Simulation summary

PBEsol ΔSCF on HSE06 geometries run on amorphous SiO2 with an orthorhombic HfO2(100) overlayer, Hf atom (bonded to 7 O at 2.00 to 2.30 Å; 3.0 Å from the defect's centre; 1.1 Å into the orthorhombic HfO2 from the interface) at interstitial H (charge +1; 1.4 Å into the amorphous SiO2 from the interface) in a stack (remark: atoms' shifts narrowly missed their lab check; one small model of the interface; the frozen core made Hf's shifts 21% too large in test molecules) finished: core-level Hf 4f binding-energy shift (relative to the mean line inside the orthorhombic HfO2 without the defect) = 0.67 eV, initial-state part of the Hf 4f shift (relative to the mean line inside the orthorhombic HfO2 without the defect) = 0.56 eV, final-state (screening) part of the Hf 4f shift (relative to the mean line inside the orthorhombic HfO2 without the defect) = 0.11 eV